scheelite zirconium germanate; PET-OMAD-S (machine-learned potential); softest optical mode frequency at q = 0 (negative if unstable) 159.0 cm^-1